Relaxed structures from a DFT study of the aqueous cleavage of the Ge-Ge bond of GeH(GeH3)2-GeH3 (a cluster model of germanium) by HF2⁻ with NH4⁺; 3 further explicit waters, its parts already together

They can include metastable forms and fragments. Learned potentials proposed many of the starting structures.

The reactants' complex (2 F, 4 Ge, 21 H, 1 N and 3 O atoms, singlet), relaxed in B3LYP-D4 in a continuum of water:
31
pbc="F F F"
Ge -0.67 -0.028 -3.51
Ge 0.442 -0.236 -1.352
Ge 2.728 0.6 -1.483
Ge 0.44 -2.561 -0.626
F -2.588 1.047 1.533
F -1.371 2.969 1.178
N -0.967 -0.865 2.573
O 1.661 0.025 2.228
O 1.31 2.632 1.444
O -3.303 -0.704 -0.402
H 0.182 -0.695 -4.611
H -0.868 1.455 -3.895
H -2.055 -0.709 -3.501
H -0.329 0.599 -0.311
H 3.572 0.088 -0.295
H 3.408 0.134 -2.788
H 2.756 2.145 -1.45
H 0.943 -3.489 -1.752
H 1.351 -2.762 0.605
H -0.987 -3.01 -0.235
H -1.938 2.08 1.332
H -1.132 -1.744 2.072
H -1.611 -0.127 2.198
H 0.032 -0.563 2.438
H -1.151 -1.012 3.57
H 2.075 -0.451 1.491
H 1.57 0.958 1.908
H 1.708 2.785 0.573
H 0.344 2.761 1.307
H -3.023 -0.043 0.271
H -2.531 -1.28 -0.512

The products' complex (2 F, 4 Ge, 21 H, 1 N and 3 O atoms, singlet), relaxed in B3LYP-D4 in a continuum of water:
31
pbc="F F F"
Ge -1.206 -3.172 0.559
Ge -2.571 -1.154 0.611
Ge -2.204 0.536 2.33
Ge 2.819 1.109 -2.428
F -0.703 -0.183 -0.428
F -4.14 -1.918 1.337
N 1.529 -0.199 1.026
O -0.175 -1.417 -2.717
O 1.753 2.625 0.896
O -0.618 2.455 -0.473
H 0.218 -2.882 1.07
H -1.102 -3.734 -0.875
H -1.837 -4.257 1.458
H -3.226 -0.7 -0.706
H -3.047 0.196 3.578
H -0.722 0.593 2.744
H -2.624 1.934 1.829
H 3.561 2.245 -1.698
H 2.974 -0.196 -1.631
H 3.429 0.925 -3.83
H -0.442 -2.333 -2.55
H 1.761 0.82 1.068
H 1.378 -0.565 1.97
H 2.295 -0.712 0.579
H 0.648 -0.299 0.457
H -0.373 -0.951 -1.868
H 1.332 1.468 -2.557
H 0.905 2.659 0.384
H 2.438 2.887 0.262
H -1.347 2.754 0.092
H -0.704 1.467 -0.488

An intermediate (2 F, 4 Ge, 21 H, 1 N and 3 O atoms, singlet), relaxed in B3LYP-D4 in a continuum of water:
31
pbc="F F F"
Ge 2.741 -0.114 -0.078
Ge 0.5 -1.056 0.108
Ge 0.145 -3.431 0.515
Ge 0.15 -1.204 -3.271
F 0.205 -0.464 1.996
F -2.872 1.781 0.089
N -2.462 0.15 2.275
O -0.793 2.844 -0.259
O 0.4 2.152 -2.57
O 0.651 2.201 1.913
H 2.718 1.193 -0.893
H 3.304 0.179 1.326
H 3.654 -1.131 -0.789
H -0.698 -0.225 -0.372
H -1.178 -3.875 -0.138
H 0.085 -3.719 2.029
H 1.304 -4.23 -0.108
H 0.746 -1.564 -1.766
H -1.128 -2.137 -3.03
H 1.03 -2.376 -3.916
H -1.911 2.263 -0.092
H -2.655 0.66 3.145
H -2.677 0.761 1.455
H -3.051 -0.689 2.245
H -1.456 -0.125 2.243
H -0.345 2.535 -1.095
H -0.2 2.602 0.507
H 1.358 2.231 -2.435
H 0.278 1.217 -2.869
H 1.604 2.344 1.809
H 0.551 1.229 2.024
